DFT results

At the DFT-r2SCAN level, AuMg8 (space group I4/mmm) shows a G of 14.9 GPa, an elastic modulus (E) of 40.4 GPa, a Poisson ratio of 0.36, a calculated density of 3.46 g/cm^3, a modulus of hydrostatic compression of 47.4 GPa and a universal anisotropy index (5G_V/GR + KV/KR − 6) of 24.

According to DFT-r2SCAN, GaZr4C2P (space group P-6m2) has a G of 104 GPa, an elastic modulus (E) of 253 GPa, a Poisson ratio of 0.22, a calculated density of 6.19 g/cm^3, a modulus of hydrostatic compression of 152 GPa and a universal anisotropy index (5G_V/GR + KV/KR − 6) of 0.02.

At the DFT-r2SCAN level, BiPd6Nb (space group P4/mmm) shows a G of 45.5 GPa, an elastic modulus (E) of 125 GPa, a Poisson ratio of 0.37, a calculated density of 11.9 g/cm^3, a modulus of hydrostatic compression of 159 GPa and a universal anisotropy index (5G_V/GR + KV/KR − 6) of 0.64.

According to DFT-r2SCAN, GaPd4Sr2Si3 (space group P-4m2) has a G of 35.6 GPa, an elastic modulus (E) of 95.6 GPa, a Poisson ratio of 0.34, a calculated density of 6.67 g/cm^3, a modulus of hydrostatic compression of 102 GPa and a universal anisotropy index (5G_V/GR + KV/KR − 6) of 0.88.

At the DFT-r2SCAN level, Zn2Pt3Pd4 (space group C2/m) shows a G of 56.9 GPa, an elastic modulus (E) of 156 GPa, a Poisson ratio of 0.37, a calculated density of 14.4 g/cm^3, a modulus of hydrostatic compression of 198 GPa and a universal anisotropy index (5G_V/GR + KV/KR − 6) of 1.0.

According to DFT-r2SCAN, CrMnRh2 (space group P4/mmm) has a G of 95.5 GPa, an elastic modulus (E) of 242 GPa, a Poisson ratio of 0.27, a calculated density of 9.53 g/cm^3, a modulus of hydrostatic compression of 172 GPa and a universal anisotropy index (5G_V/GR + KV/KR − 6) of 1.2.

According to DFT-r2SCAN, PdSc4Ge3 (space group Pmm2) has a G of 47.3 GPa, an elastic modulus (E) of 122 GPa, a Poisson ratio of 0.29, a calculated density of 5.45 g/cm^3, a modulus of hydrostatic compression of 98.8 GPa and a universal anisotropy index (5G_V/GR + KV/KR − 6) of 1.0.

According to DFT-r2SCAN, Au7P10I (space group P-31m) has a G of 40.8 GPa, an elastic modulus (E) of 107 GPa, a Poisson ratio of 0.31, a calculated density of 8.03 g/cm^3, a modulus of hydrostatic compression of 89.8 GPa and a universal anisotropy index (5G_V/GR + KV/KR − 6) of 1.9.